Computed values

InGaZnO4 in a low-density amorphous state at 5.53 g/cm³, O atom (bonded to 1 In, 2 Ga and 1 Zn; to 1 In and 2 Ga without the defect; 3.09 Å from the defect) at interstitial H (charge -1; as a hydroxyl; nearest metals Ga at 2.4 Å, In at 2.8 Å, In at 2.8 Å, Ga at 2.9 Å and Zn at 2.9 Å); LAK on r²SCAN geometries (remark: such values missed their lab check; a learned potential made the glass; it may ionize in a larger cell; metals trap two of the electrons, and in HSE06 such forms are almost never as stable as charge +1; includes a lasting rearrangement of the glass); ¹⁷O NMR quadrupolar coupling parameter C_Q: -3.15 MHz